## PdFeOTe(101) surface (space group P4/nmm, #129), 3.5 Å thick film
DFT-r2SCAN results
computed bandgap energy: 0.00 eV

## TiAgAl$_{2}$(110) surface (space group P4mm, #99), 8.4 Å thick film
DFT-HSE06 results
computed bandgap energy: 0.00 eV